compound; symmetry; system; functional; unit-cell edge length a [Å]; unit-cell edge length c [Å]; doped-site bond distance d_avg, averaged over the 4 nearest neighbours [Å]; relative change in mean atomic volume [%]
Hf3Si3N8; R3; In_Si, 1 in every 6 substituted; PBEsol; 9.788; 6.277; 2.203; 1.749